First-principles data

Crystal & Space group & Theory & Remark & Formation energy [eV/atom] \\
\hline
Sc$_{3}$SeS & #10 & r²SCAN+SOC & - & -1.58 \\
Ni$_{4}$ScMg & #216 & DFT-LDA & - & -0.46 \\
InCuSr$_{2}$O$_{3}$S & #129 & HSE06 hybrid DFT & - & -1.91 \\
SnZnCuRu & #216 & GGA-PBEsol & - & 0.04 \\
Au$_{2}$ScMg & #194 & HSE06 hybrid DFT & doubtful: it includes the strain energy of another functional's geometry & -0.72 \\
PbSn$_{5}$SiO$_{8}$ & #44 & MACE-MPA-0+D3(BJ) (machine-learned potential) & - & -1.77 \\
CuLiPd$_{6}$Pt$_{4}$ & #139 & HSE06 hybrid DFT & - & -0.14 \\
tetragonal YLiO$_{2}$ & #141 & MACE-MPA-0+D3(BJ) (machine-learned potential) & doubtful: it relaxed to a cell whose proportions differ from the given one's by over 8% & -3.12 \\
Ti$_{2}$VSiC$_{4}$ & #156 & RPA@r²SCAN & - & -0.04 \\
V$_{2}$HfBaO$_{8}$ & #164 & r2SCAN meta-GGA & - & -3.10 \\
CdBa$_{2}$F$_{6}$ & #164 & mBEEF & - & -3.55 \\
RuPdP & F-43m & RPA@r²SCAN & - & -0.43 \\